tetragonal BaPbTi2O6 in P4/mmm, at a pressure of 10 GPa | PBEsol (remark: without LO-TO splitting) | highest zone-center phonon 746 cm-1
cubic AuScZn2 in Fm-3m, keeping the AuAgZn2 lattice | revPBE (remark: without LO-TO splitting) | highest zone-center phonon 259 cm-1
Ta2O5 in Cmmm, +1% biaxial strain in the (001) plane, other dimensions held | PBEsol (remark: without LO-TO splitting) | highest zone-center phonon 811 cm-1
trigonal Ta2VMoC2 in P3m1 | PET-OMAD-S (machine-learned potential) (remark: without LO-TO splitting) | highest zone-center phonon 686 cm-1